Computed values

1. gas-phase ligand-exchange TS for ReF6 + SiH2Cl2 → ReClF5 + SiH2ClF, S = 1/2 pathway: ωB97X-D3(BJ) r(Re–F) for the bond being broken 2.13 Å, Mayer bond order of the scissile rhenium–fluorine bond 0.41, r(Si–Cl) for the bond being broken 2.37 Å, Mayer bond order of the scissile silicon–chlorine bond 0.59, Re-Cl distance (forming bond) 2.44 Å, Re–Cl Mayer bond order (forming bond) 0.71